First-principles data

[r²SCAN] wurtzite AlN in P63mc, hexagonal, Va_{N}-Be_{Al} complex, in the q = 0 charge state (remark: such values missed their lab check, which had only other elements): average change in aluminum 2p binding energy from its perfect-crystal value for 3 atoms 2.5 Å from the defect center (initial-state approximation) = 0.47 eV, initial-state Al 2p core-level shift ΔEB with respect to the perfect crystal for the atom at 2.9 Å from the defect centre = -0.02 eV, initial-state Al 2p core-level shift ΔEB with respect to the perfect crystal for the atom at 3.1 Å from the defect centre = -0.04 eV, average change in aluminum 2p binding energy from its perfect-crystal value for 2 atoms 3.5 Å from the defect center (initial-state approximation) = -0.09 eV, average change in aluminum 2p binding energy from its perfect-crystal value for 2 atoms 3.7 Å from the defect center (initial-state approximation) = -0.08 eV
[r²SCAN] alpha-Al2O3 in R-3c, rhombohedral, Ga_{Al}-C_{O} complex, in the q = +2 charge state (remark: such values missed their lab check, which had only other elements): initial-state Al 2p core-level shift ΔEB with respect to the perfect crystal for the atom at 2.4 Å from the defect centre = 0.97 eV, initial-state ΔEB(Al 2p), defective minus perfect crystal, for a single atom 2.6 Å from the defect centre (lower signed value of 2 site types there) = 0.88 eV, initial-state chemical shift of the aluminum 2p binding energy, referenced to the perfect lattice, for the atom with the higher value of 2 distinct kinds lying 2.6 Å from the centre of the defect = 0.95 eV, initial-state Al 2p core-level shift ΔEB with respect to the perfect crystal for the atom at 3.2 Å from the defect centre = 1.09 eV